With optB88-vdW//rev-vdW-DF2, we obtain for the conversion of adsorbed CH3CH2OH and adsorbed chlorine into adsorbed CH3CH2O and adsorbed HCl on Ru(0001) (remark: the same calculation in rev-vdW-DF2 missed its lab check) an energy barrier measured from the isolated adsorbed reactants of 1.77 eV.
Calculations on the reaction Mo(PhEt)2* + O* → Mo(cyclo[C(CHCH3)CHCHCHCHCH])(PhEt)* + OH* on Mo(110) precovered with 9.1 O per nm² (1.75 nm² cell, PhEt: ethylbenzene) with RPBE//rev-vdW-DF2 (remark: includes a transfer of charge that depends on the cell, and is probably overstated) yield an energy barrier measured from the isolated adsorbed reactants of 3.51 eV.
With r2SCAN+rVV10//rev-vdW-DF2, we obtain for the reaction CHCHCHCHC(CH)O* + O* → CHCHCHCHC(C)O* + OH* on Ir(211) (remark: the same calculation in rev-vdW-DF2 missed its lab check) an energy barrier measured from the isolated adsorbed reactants of 1.70 eV.
With rev-vdW-DF2, we obtain for the reaction Cu(dmap)2* + O* → Cu(CH3N(CH3)CH2C(CH3)O)(dmap)* + OH* on Cu(111) (dmap: 1-dimethylamino-2-propoxide) (remark: this method missed its lab check) an energy barrier measured from the isolated adsorbed reactants of 0.83 eV.
With r2SCAN+rVV10//rev-vdW-DF2, we obtain for the reaction RhF6* + Si* → RhF5* + SiF* on Rh(111) (remark: the same calculation in rev-vdW-DF2 missed its lab check; the energy of spin polarization is rev-vdW-DF2's; the slab's lower magnetic state isn't used; the top lies below the separated reactants or products) an energy barrier measured from the isolated adsorbed reactants of -0.01 eV.
With rev-vdW-DF2, we obtain for the reaction Si2H6* + Cl* → SiH3SiH2* + HCl* on Mo/Si-terminated tetragonal MoSi2(110) (remark: this method missed its lab check; an adsorbate has partly split) an energy barrier measured from the isolated adsorbed reactants of 1.09 eV.
With rev-vdW-DF2, we obtain for the reaction Al(CH3)2ClI* + TiI3* → Ti(CH3)I3* + Al(CH3)ClI* on Al-terminated γ-TiAl(110) (remark: this method missed its lab check; the saddle is only one stage's, and another may be higher; the barrier may be too low, as DFT didn't follow the whole path; DFT didn't follow the whole path) an energy barrier measured from the isolated adsorbed reactants of 0.84 eV.
With optB88-vdW//rev-vdW-DF2, we obtain for the reaction between surface-bound Ta(NH)F2 and one hydrogen adatom to give Ta(NH)F and HF, both adsorbed, on the N-terminated (10-11) face of epsilon-phase TaN (remark: the same calculation in rev-vdW-DF2 missed its lab check; freeing the products takes more than this barrier; only an estimate, as no saddle converged; a reactant or product has no intact minimum) an energy barrier measured from the isolated adsorbed reactants of 2.99 eV.